Compound & Case & Theory & Remark & Result \\
\hline
rupture of the Si–H bond in SiF$_{3}$-H by hydrolysis in aqueous medium with NH$_{3}$ as promoter & 3 additional explicit water molecules, 1 M etchant, associative mechanism & PBE0-D3(BJ)/SMD//B3LYP-D4 & this method missed its lab check & free energy of activation ΔG$_{act}$ (25 °C, max. rise from reactants or any prior minimum) 86.0 kJ/mol; log10 of the Eyring rate constant per bond (s⁻¹) at 25 °C and 1 M etchant -2.3 \\
oxidation of the Ge–Si bond in Ge(SiH$_{3}$)$_{3}$-SiH$_{3}$ (a cluster model of SiGe) by aqueous H$_{2}$O$_{2}$ in the presence of NH$_{3}$ & stepwise oxidation mechanism, with 3 additional explicit waters, etchant as a preformed complex at 1 M & ωB97M-V/SMD//B3LYP-D4 & this method missed its lab check; ωB97M-V's barriers for Ge and SiGe are far above those from measured etch rates & free energy of activation ΔG$_{act}$ (25 °C, max. rise from reactants or any prior minimum) 63.9 kJ/mol; log10 of the Eyring rate constant per bond (s⁻¹) at 25 °C and 1 M preassociated etchant 1.6 \\
Ge-Si bond breaking by acid hydrolysis (H$_{3}$O⁺, aqueous) in the GeH(SiH$_{3}$)$_{2}$-SiH$_{3}$ cluster model of SiGe & direct mechanism with no adduct intermediate, 3 additional explicit waters, etchant concentration 1 mol/L & LC-ωPBE-D3(BJ)/SMD//B3LYP-D4 & this method missed its lab check; ωB97M-V's barriers for Ge and SiGe are far above those from measured etch rates & free energy of activation ΔG$_{act}$ (25 °C, max. rise from reactants or any prior minimum) 213.6 kJ/mol; log10 of the Eyring rate constant per bond (s⁻¹) at 25 °C and 1 M etchant -24.6 \\
Ge–Si scission in SiGe by F⁻(aq) with NH$_{4}$⁺(aq) (cluster model: Ge(SiH$_{3}$)$_{3}$-SiH$_{3}$) & direct reaction with 1 molar preassociated etchant, no adduct formed, 3 added explicit waters, not the lowest path identified & r2SCAN-D4/SMD//B3LYP-D4 & this method missed its lab check; ωB97M-V's barriers for Ge and SiGe are far above those from measured etch rates & free energy of activation ΔG$_{act}$ (25 °C, max. rise from reactants or any prior minimum) 194.5 kJ/mol \\
HF-induced Si–H bond breaking in the silicon model cluster Si(SiH$_{3}$)$_{3}$–H in water & explicit solvation by 2 further H2O, 1 mol dm⁻³ etchant, direct mechanism involving no adduct, as an alternative to the lowest route found & PBE0-D3(BJ)/SMD//B3LYP-D4 & this method missed its lab check & free energy of activation ΔG$_{act}$ (25 °C, max. rise from reactants or any prior minimum) 144.3 kJ/mol \\
H$_{2}$F$_{3}$⁻-induced Si–O bond scission in Si(CH$_{3}$)$_{2}$(OH)–OSi(OH)$_{3}$ (low-k OSG cluster model) in aqueous solution & 3 additional explicit water molecules, 1 M etchant, associative mechanism & PBE0-D3(BJ)/SMD//B3LYP-D4 & this method missed its lab check & free energy of activation ΔG$_{act}$ (25 °C, max. rise from reactants or any prior minimum) 79.5 kJ/mol; log10 of the Eyring rate constant per bond (s⁻¹) at 25 °C and 1 M etchant -1.1 \\
H$_{3}$PO$_{4}$-induced splitting of Sn(OH)$_{3}$-OSn(OH)$_{3}$ (SnO$_{2}$ model cluster) at its Sn–O bond under aqueous conditions & explicit solvation by 4 further H2O, 1 mol dm⁻³ etchant, mechanism in which the metal first coordinates the new ligand & PBE0-D3(BJ)/SMD//B3LYP-D4 & this method missed its lab check; rough, as its top isn't a saddle; the metal has fewer neighbors than in many solids, so may react far more easily than its film; the metal may hold too few waters; ωB97M-V's barriers on metals are below measured ones; forms with a further bridge, which can be much lower, were left out & free energy of activation ΔG$_{act}$ (25 °C, max. rise from reactants or any prior minimum) 36.9 kJ/mol; log10 of the Eyring rate constant per bond (s⁻¹) at 25 °C and 1 M etchant 6.3 \\
aqueous OH⁻ attack breaking the Si-O bond of Si(OSiH$_{3}$)$_{2}$(OH)-OH (SiO$_{2}$ cluster model) & 3 additional explicit water molecules, 1 M etchant, associative mechanism & ωB97M-V/C-PCM//B3LYP-D4 & this method missed its lab check & free energy of activation ΔG$_{act}$ (25 °C, max. rise from reactants or any prior minimum) 53.4 kJ/mol; log10 of the Eyring rate constant per bond (s⁻¹) at 25 °C and 1 M etchant 3.4 \\
aqueous cleavage of the Si-C bond of Si(OH)2F-CH2SiH3 (a cluster model of SiC or SiCO) by F⁻ with NH4⁺ & explicit solvation by 3 extra waters, 1 molar etchant in preassociated form, associative channel & PBE0-D3(BJ)/SMD//B3LYP-D4 & this method missed its lab check & free energy of activation ΔG$_{act}$ (25 °C, max. rise from reactants or any prior minimum) 144.3 kJ/mol; log10 of the Eyring rate constant per bond (s⁻¹) at 25 °C and 1 M preassociated etchant -12.5 \\
water-mediated scission of the Si–O bond in the silicon model cluster Si(SiH$_{3}$)$_{3}$–OH in the aqueous phase & microsolvated by 3 additional waters, in pure water, associative channel, not the lowest located & PBE0-D3(BJ)/SMD//B3LYP-D4 & this method missed its lab check & free energy of activation ΔG$_{act}$ (25 °C, max. rise from reactants or any prior minimum) 102.0 kJ/mol \\
Ge–Ge bond-breaking reaction of NH$_{4}$⁺/HF$_{2}$⁻ with Ge(OH)$_{3}$-GeH$_{3}$, a cluster model for germanium, in water & direct reaction with 1 molar preassociated etchant, no adduct formed, 3 added explicit waters, not the lowest path identified & ωB97M-V/C-PCM//B3LYP-D4 & this method missed its lab check; ωB97M-V's barriers for Ge and SiGe are far above those from measured etch rates & free energy of activation ΔG$_{act}$ (25 °C, max. rise from reactants or any prior minimum) 147.1 kJ/mol \\
aqueous-phase Si–N bond scission in the SiCN cluster model Si(CH$_{2}$SiH$_{3}$)(OH)$_{2}$-NHSiH$_{3}$ by HF in the presence of HCl & explicit solvation by 3 extra waters, 1 molar etchant in preassociated form, associative channel & ωB97M-V/SMD//B3LYP-D4 & this method missed its lab check; ωB97M-V's Si-N barriers are far below those from measured etch rates & free energy of activation ΔG$_{act}$ (25 °C, max. rise from reactants or any prior minimum) 22.6 kJ/mol; log10 of the Eyring rate constant per bond (s⁻¹) at 25 °C and 1 M preassociated etchant 8.8 \\
aqueous cleavage of the Zn-O bond of Zn(OH)(H2O)2-OGa(OH)2(H2O) (a cluster model of an oxide of In, Ga, Zn or Sn, such as IGZO or ITO) by HF with H3O⁺ & +3 explicit H2O, 1 M etchant in already associated form, alternative to the lowest route found, entering ligand binds the metal first & PBE0-D3(BJ)/SMD//B3LYP-D4 & this method missed its lab check; the metal has fewer neighbors than in many solids, so may react far more easily than its film; the metal may hold too few waters; ωB97M-V's barriers on metals are below measured ones; forms with a further bridge, which can be much lower, were left out & free energy of activation ΔG$_{act}$ (25 °C, max. rise from reactants or any prior minimum) 30.7 kJ/mol \\
the aqueous oxidation of the In-Sb bond of In(OH)2(H2O)-SbH2 (a cluster model of InSb) by Br2 & 3 further explicit waters, etchant at 1 mol/L, an alternative to the lowest path found, one-step oxidation & r2SCAN-D4/SMD//B3LYP-D4 & this method missed its lab check; the metal has fewer neighbors than in many solids, so may react far more easily than its film; the metal may hold too few waters; ωB97M-V's barriers on metals are below measured ones & free energy of activation ΔG$_{act}$ (25 °C, max. rise from reactants or any prior minimum) 0.0 kJ/mol \\
Ge-O bond breaking by acid hydrolysis (H$_{3}$O⁺, aqueous) in the Ge(SiH$_{3}$)$_{3}$-OH cluster model of SiGe & 3 additional explicit water molecules, 1 M etchant, associative mechanism & r2SCAN-D4/SMD//B3LYP-D4 & this method missed its lab check & free energy of activation ΔG$_{act}$ (25 °C, max. rise from reactants or any prior minimum) 34.9 kJ/mol; log10 of the Eyring rate constant per bond (s⁻¹) at 25 °C and 1 M etchant 6.7 \\
aqueous reaction of the H$_{2}$PO$_{4}$⁻ ion with Si(OH)$_{3}$-OB(OH)$_{2}$ (a model cluster for borosilicate glass) that breaks the Si–O bond & 3 additional explicit water molecules, 1 M etchant, associative mechanism & ωB97M-V/C-PCM//B3LYP-D4 & this method missed its lab check & free energy of activation ΔG$_{act}$ (25 °C, max. rise from reactants or any prior minimum) 48.3 kJ/mol; log10 of the Eyring rate constant per bond (s⁻¹) at 25 °C and 1 M etchant 4.3 \\
H$_{3}$PO$_{4}$-induced splitting of Al(OH)$_{2}$(H$_{2}$O)-PH$_{2}$ (AlP model cluster) at its Al–P bond under aqueous conditions & explicit solvation by 3 further H2O, 1 mol dm⁻³ etchant, direct mechanism involving no adduct, as an alternative to the lowest route found & ωB97M-V/SMD//B3LYP-D4 & this method missed its lab check; the vibrations don't confirm a saddle; the metal has fewer neighbors than in many solids, so may react far more easily than its film; the metal may hold too few waters; ωB97M-V's barriers on metals are below measured ones & free energy of activation ΔG$_{act}$ (25 °C, max. rise from reactants or any prior minimum) 33.6 kJ/mol \\
Si–Si bond oxidation by H$_{2}$O$_{2}$ in water (Si(OH)$_{3}$-Si(SiH$_{3}$)(GeH$_{3}$)$_{2}$ cluster model of SiGe) & explicit solvation by 3 extra waters, 1 molar etchant, oxidation in more than one elementary step & ωB97M-V/SMD//B3LYP-D4 & this method missed its lab check & free energy of activation ΔG$_{act}$ (25 °C, max. rise from reactants or any prior minimum) 95.4 kJ/mol; log10 of the Eyring rate constant per bond (s⁻¹) at 25 °C and 1 M etchant -3.9; base-10 logarithm of the second-order rate constant per bond in L/(mol·s) from the Eyring equation at 25 °C and infinite dilution -3.9 \\
the aqueous cleavage of the Si-O bond of Si(OH)3-OH by HF2⁻ & 6 further explicit waters, etchant at 1 mol/L, an alternative to the lowest path found, associative path & ωB97M-V/C-PCM//B3LYP-D4 & this method missed its lab check & free energy of activation ΔG$_{act}$ (25 °C, max. rise from reactants or any prior minimum) 58.2 kJ/mol \\
the aqueous cleavage of the Si-O bond of Si(OH)F2-OSiH3 (a cluster model of SiO2) by OH⁻ & 6 further explicit waters, etchant at 1 mol/L, an alternative to the lowest path found, associative path & ωB97M-V/C-PCM//B3LYP-D4 & this method missed its lab check & free energy of activation ΔG$_{act}$ (25 °C, max. rise from reactants or any prior minimum) 60.5 kJ/mol \\
the aqueous cleavage of the Ge-O bond of Ge(OH)F2-OSiH3 (a cluster model of SiGe's oxide) by HF2⁻ & 3 further explicit waters, etchant at 1 mol/L, an alternative to the lowest path found, associative path & r2SCAN-D4/SMD//B3LYP-D4 & this method missed its lab check; rough, as a constrained structure stands in for a saddle & free energy of activation ΔG$_{act}$ (25 °C, max. rise from reactants or any prior minimum) 41.8 kJ/mol \\
aqueous-phase Si–O bond cleavage by H2O in a Si(CH$_{3}$)(OH)$_{2}$-OSiH$_{3}$ cluster model of low-k organosilicate glass & pure water, 4 explicit water molecules added, via the associative pathway & ωB97M-V/C-PCM//B3LYP-D4 & this method missed its lab check & free energy of activation ΔG$_{act}$ (25 °C, max. rise from reactants or any prior minimum) 107.2 kJ/mol; log₁₀(k$_{TST}$/s⁻¹) per bond (pure H₂O, 25 °C) -6.0 \\
Si-O bond breaking by acid hydrolysis (H$_{3}$O⁺, aqueous) in the SiF$_{3}$-OSi(OH)$_{3}$ cluster model of SiO$_{2}$ & 1 further explicit water, [etchant] = 1 M, associative path, not the lowest found & r2SCAN-D4/SMD//B3LYP-D4 & this method missed its lab check; with so few waters the barrier may be far off & free energy of activation ΔG$_{act}$ (25 °C, max. rise from reactants or any prior minimum) 102.9 kJ/mol \\
cleavage of the Si-C bond in SiF$_{3}$-C$_{2}$H$_{5}$ by aqueous HF$_{2}$⁻, a cluster model for as-deposited and plasma-treated low-k dielectrics & with 3 extra explicit water molecules and 1 M etchant, via an associative route other than the lowest route identified & PBE0-D3(BJ)/SMD//B3LYP-D4 & this method missed its lab check & free energy of activation ΔG$_{act}$ (25 °C, max. rise from reactants or any prior minimum) 125.9 kJ/mol \\
aqueous reaction of H$_{3}$PO$_{4}$ with TiF$_{3}$-NHTi(OH)$_{3}$ (a model cluster for the oxidised surface of titanium nitride) that breaks the Ti–N bond & explicit solvation by 3 further H2O, 1 mol dm⁻³ etchant, mechanism in which the metal first coordinates the new ligand & ωB97M-V/SMD//B3LYP-D4 & this method missed its lab check; rough, as its top isn't a saddle; the metal has fewer neighbors than in many solids, so may react far more easily than its film; the metal may hold too few waters; ωB97M-V's barriers on metals are below measured ones; forms with a further bridge, which can be much lower, were left out & free energy of activation ΔG$_{act}$ (25 °C, max. rise from reactants or any prior minimum) 35.4 kJ/mol; log10 of the Eyring rate constant per bond (s⁻¹) at 25 °C and 1 M etchant 6.6 \\
aqueous acid attack by H$_{3}$O⁺ on cluster-modeled low-k organosilicate (Si(OH)$_{3}$-CH$_{3}$) with hydrolytic Si-C bond rupture & explicit solvation by 6 further H2O, 1 mol dm⁻³ etchant, direct mechanism involving no adduct, as an alternative to the lowest route found & ωB97M-V/SMD//B3LYP-D4 & this method missed its lab check; probably too high, as the hydronium must stay beside the bond & free energy of activation ΔG$_{act}$ (25 °C, max. rise from reactants or any prior minimum) 177.6 kJ/mol \\
the aqueous cleavage of the Si-O bond of Si(OSiH3)F2-OSiH3 (a cluster model of SiO2) by water & no further explicit waters, etchant at 1 mol/L, an alternative to the lowest path found, associative path & r2SCAN-D4/SMD//B3LYP-D4 & this method missed its lab check & free energy of activation ΔG$_{act}$ (25 °C, max. rise from reactants or any prior minimum) 117.6 kJ/mol \\
aqueous reaction of HBr with Ti(OH)$_{3}$-NHTi(OH)$_{3}$ (a model cluster for the oxidised surface of titanium nitride) that breaks the Ti–N bond & 3 more waters included explicitly, 1 mol dm⁻³ etchant with its components already associated, metal first takes up the new ligand & PBE0-D3(BJ)/SMD//B3LYP-D4 & this method missed its lab check; rough, as its top isn't a saddle; the metal has fewer neighbors than in many solids, so may react far more easily than its film; the metal may hold too few waters; ωB97M-V's barriers on metals are below measured ones; forms with a further bridge, which can be much lower, were left out & free energy of activation ΔG$_{act}$ (25 °C, max. rise from reactants or any prior minimum) 26.7 kJ/mol; log10 of the Eyring rate constant per bond (s⁻¹) at 25 °C and 1 M preassociated etchant 8.1 \\
the aqueous cleavage of the Si-Si bond of SiH2(SiH3)-SiH3 (a cluster model of silicon) by OH⁻ & 6 further explicit waters, etchant at 1 mol/L, associative path & ωB97M-V/SMD//B3LYP-D4 & this method missed its lab check & free energy of activation ΔG$_{act}$ (25 °C, max. rise from reactants or any prior minimum) 55.4 kJ/mol; log10 of the Eyring rate constant per bond (s⁻¹) at 25 °C and 1 M etchant 3.1; base-10 logarithm of the second-order rate constant per bond in L/(mol·s) from the Eyring equation at 25 °C and infinite dilution 3.1 \\
aqueous OH⁻ attack breaking the Ge-O bond of GeH(SiH$_{3}$)$_{2}$-OH (SiGe cluster model) & 3 additional explicit water molecules, 1 M etchant, associative mechanism & r2SCAN-D4/SMD//B3LYP-D4 & this method missed its lab check & free energy of activation ΔG$_{act}$ (25 °C, max. rise from reactants or any prior minimum) 32.4 kJ/mol; log10 of the Eyring rate constant per bond (s⁻¹) at 25 °C and 1 M etchant 7.1 \\
aqueous scission of the indium–oxygen bond in InF$_{2}$(H$_{2}$O)-OIn(OH)$_{2}$(H$_{2}$O) (a molecular model for In$_{2}$O$_{3}$) by HF in the presence of H$_{3}$O⁺ & 3 more waters included explicitly, 1 mol dm⁻³ etchant with its components already associated, metal first takes up the new ligand & ωB97M-V/C-PCM//B3LYP-D4 & this method missed its lab check; the metal has fewer neighbors than in many solids, so may react far more easily than its film; the metal may hold too few waters; ωB97M-V's barriers on metals are below measured ones; forms with a further bridge, which can be much lower, were left out & free energy of activation ΔG$_{act}$ (25 °C, max. rise from reactants or any prior minimum) 41.6 kJ/mol; log10 of the Eyring rate constant per bond (s⁻¹) at 25 °C and 1 M preassociated etchant 5.5 \\
the aqueous cleavage of the Ge-H bond of GeH(GeH3)F-H (a cluster model of germanium) by F⁻ & 3 further explicit waters, etchant at 1 mol/L, an alternative to the lowest path found, direct path with no adduct & r2SCAN-D4/SMD//B3LYP-D4 & this method missed its lab check; ωB97M-V's barriers for Ge and SiGe are far above those from measured etch rates & free energy of activation ΔG$_{act}$ (25 °C, max. rise from reactants or any prior minimum) 150.1 kJ/mol \\